Within r2SCAN+rVV10, Cr₂WMoN₄ (space group P-3m1) (P3m1 ordered phase, 18% dissimilar pairs) is found to have a density of states within about 0.4 eV of the Fermi level of 0.628 states/eV per atom.
CoNi4Si10 (space group I4/m) (+1.5% shear strain between [001] and [100]) was studied in DFT (PBEsol), where its density of states within about 0.4 eV of the Fermi level equals 0.234 states/eV per atom, its energy relative to the unstrained cell equals 1.066 meV/atom and its shear stress equals 1.714 GPa.
Zr₃VN₄ (space group Pm-3m) (-0.5% (001) biaxial strain) was studied in RPBE, where its density of states within about 0.4 eV of the Fermi level equals 0.256 states/eV per atom and its largest spin moment on one atom equals 1.929 μB.
Within DFT (PBE), Mn₂Ir₂SnSi (space group Pmn2₁) (+2% (001) biaxial strain) is found to have a density of states within about 0.4 eV of the Fermi level of 0.500 states/eV per atom, a spin polarisation near the Fermi level of -13.56 %, a largest spin moment on one atom of 3.639 μB, an energy relative to the unstrained cell of 3.891 meV/atom and a mean in-plane stress, positive in tension of 1.941 GPa.
Within DFT (r2SCAN), Sn4Ge3Si5 (space group Cm) (+1% biaxial strain in the (010) plane) is found to have a density of states within about 0.4 eV of the Fermi level of 0.040 states/eV per atom.
Within DFT-LDA, NbMo₂ReS₈ (space group P-6m2) (-1.5% (0001) biaxial strain) is found to have a density of states within about 0.4 eV of the Fermi level of 0.413 states/eV per atom and a largest spin moment on one atom of 0.000 μB.
In₃Al₃N₄Sb₂ (space group P3m1) was studied in PBE+D3, where its density of states within about 0.4 eV of the Fermi level equals 0.204 states/eV per atom.
Within DFT (PBEsol), CSi₂ (space group Cm) is found to have a density of states within about 0.4 eV of the Fermi level of 0.159 states/eV per atom.